DFT results

| Compound | Space group | Method | Volume per atom [Å³ per atom] |
|---|---|---|---|
| Na$_{5}$InO$_{4}$ (sodium indium oxide) | P-42m | r2SCAN | 15.2 |
| Ti$_{3}$PdO (titanium palladium oxide) | Pm-3m | r2SCAN+rVV10 | 13.5 |
| CaZnSe$_{4}$C$_{4}$N$_{4}$ | P1 | r2SCAN | 24.3 |
| NaZn2As2 | I4/mmm | rev-vdW-DF2 | 20.8 |